Compound, Space group, System, Functional, Result, expt.
TiSe2S, P2_1/m, -, r²SCAN+rVV10, K0 39 GPa, -
Sn5Ge4, R-3m, -, r2SCAN, theoretical density 5.53 g/cm3; E_compound − E_competing phases 38 meV per atom; energy of cohesion 3.50 eV per atom; density of states at the Fermi level 0.03 per eV per atom, -
Ni2Pd3, P-3m1, "double counting: fixed, bands: r2scan, kelvin: 600", "r²SCAN+DMFT at 600 K with a fixed double counting, paramagnetic", "charge gap of the paramagnetic DMFT solution 0.0 eV; max. long-lived local moment mz (DMFT, PM phase) 0.65 μ_B; largest single-axis instantaneous local moment from dynamical mean-field theory 1.06 μ_B", -
GeBO3, Cm, -, r2SCAN, K0 23 GPa, -
SnO, Pmn2_1, -, r²SCAN+rVV10, formation energy per atom -1.33 eV per atom, SnO (P4/nmm): formation enthalpy -67.7 kcal/mol (291 K)
Ba3HfO5, C2/m, -, r2SCAN, theoretical density 6.28 g/cm3; E_compound − E_competing phases 176 meV per atom; energy of cohesion 6.06 eV per atom, -
AcBiOF4, P3m1, -, r2SCAN, formation energy per atom -3.28 eV per atom, -
Cu3VO3, P-3, -, r²SCAN+U, formation energy per atom -1.25 eV per atom, -
CaFeSn(PO4)3, R3c, -, r²SCAN+U, formation energy per atom -2.50 eV per atom, -
ZnMo2O7, P-1, -, r2SCAN, net magnetic moment μ 0.00 μB/atom, -
LiAlHO, Cm, -, "PET-MAD, harmonic, on a structure that the potential relaxed and DFT didn't", "minimum optical mode frequency at Γ from a machine-learning force field (MLFF, imaginary modes negative) 36 cm-1; highest Γ-point phonon frequency without LO-TO splitting (machine-learning potential) 1578 cm-1; lowest vibrational wavenumber among modes that double the unit cell (machine-learned force field, negative when imaginary) 14 cm-1; largest imaginary phonon frequency from a machine-learning potential (given as negative, 0 if none) 0 cm-1; upper limit of the phonon spectrum predicted by an ML potential 1578 cm-1; mean phonon frequency ⟨ω⟩ (MLIP) 556 cm-1", -
In4Si, R-3m, -, r2SCAN, net magnetic moment μ 0.00 μB/atom, -